First-principles data

Q: What does rev-vdW-DF2//r2SCAN+rVV10 give for the reaction O-H* + Hf(NMe2)4 → O-Hf(NMe2)3* + HNMe2 (Hf(NMe2)4 = tetrakis(dimethylamido)hafnium) at a full inhibitor layer of trimethoxy(propyl)silane (bound by Si(nPr)(OMe)3 + H* → SiC5H13O2* + CH4O; 2.5 per nm²), less one molecule per cell, on a-HfO2 (6.7 OH/nm²) (cell footprint 1.19 nm²) (remark: not checked against measurements; one patch of a glass that a learned potential made; the top may be a constrained point on the way into the layer)?
A: The apparent activation energy relative to the separated reactants is -0.04 eV and the shift of the transition-state energy by the inhibitor, inhibited less uninhibited surface, each at its best site is 1.63 eV.

Task: estimate the ωB97M-V//ωB97X-D3(BJ) result for the gas-phase dissociation WPhCl5⁻ → WCl5⁻ + Ph (remark: not checked against measurements; far from the other functionals).
Answer: dissociation energy at 0 K 1.92 eV